Simulation summary

| crystal | system | method | remark | result |
|---|---|---|---|---|
| gaseous Ni(CH3C(O)O)Cl | - | ωB97M-V//ωB97X-D3(BJ) | - | lowest-energy spin multiplicity 3 |
| hydroxylated wurtzite ZnO(0001), with 5.6 bridging OH per nm² | ordered monolayer of the aminosilane C14H16F17NSi (O-H* + R-SiMe2(NMe2) → O-SiMe2R* + HNMe2, R = 1H,1H,2H,2H-perfluorodecyl) | optB88-vdW on rev-vdW-DF2 geometries | not checked against measurements; the polar slab has an unscreened field; a small difference, which magnifies errors | differential reaction energy per molecule from 2.22 to 2.77 molecules/nm² (negative = favorable) -2.6 eV |
| the 180° domain wall on (110) in polar orthorhombic (Pca21) ZrO2 | a twin that exchanges a and b, by the operation (b,a,-c) | r2SCAN+rVV10 | - | mean Zr bond length in the bulk-like region of a domain 2.160 Å; average zirconium bond length at the domain wall 2.163 Å; average bond distance around Zr in the transition state of domain-wall migration 2.191 Å |
| bare GaAs(110) surface | reaction As(CH3)3(g) → As(CH3)2* + CH3* (dissociative adsorption; As(CH3)2 goes to the As atom and CH3 to the Ga atom) at two bonded surface atoms (bare Ga and bare As), 1.35 nm² cell | transition-state theory on rev-vdW-DF2//r2SCAN+rVV10 | r2SCAN+rVV10 missed its lab check on barriers; a higher saddle may lie on the way; a lower path may exist | log10 of the reaction rate per free site in s⁻¹ from the gas at 1 Torr and 400 °C -9.6; log10 of the reaction rate per free site in s⁻¹ from the gas at 1 Torr and 550 °C -7.6; log10 of the reaction rate per free site in s⁻¹ from the gas at 1 Torr and 700 °C -6.2; common logarithm of the rate constant in s⁻¹ for the adsorbed reactant to cross the barrier at 400 °C -3.8; common logarithm of the rate constant in s⁻¹ for the adsorbed reactant to cross the barrier at 550 °C -0.7; common logarithm of the rate constant in s⁻¹ for the adsorbed reactant to cross the barrier at 700 °C 1.5 |